Formula; Space group; Method; Result
NiAg2Zn3; Cmmm, No. 65; DFT (r2SCAN); formation energy -0.08 eV per atom
CsNiUS3; Cmcm, No. 63; r2SCAN+rVV10; "number of 5p electrons per cesium atom in filled states 6.0; occupied Cs 5p band center relative to the Fermi level -9.02 eV; number of 3d electrons per nickel atom in filled states 8.8; occupied Ni 3d band center relative to the Fermi level -1.76 eV; number of 6d electrons per uranium atom in filled states 2.7; number of 5f electrons per uranium atom in filled states 2.9"